First-principles data

At the r2SCAN+rVV10 level, bis(cyclopentadienyl)ruthenium adsorbed on a full inhibitor layer of pyridine (bound by pyridine → pyridine*; 2.5 per nm²) on clean (0001) surface of ruthenium (cell footprint 1.57 nm²) shows a min. d(H···H) between adsorbate and inhibitor of 2.09 Å, a height of the precursor's Ru relative to the undisturbed layer's topmost non-H atom of 3.2 Å and a Bader charge of the adsorbate of 0.01 e.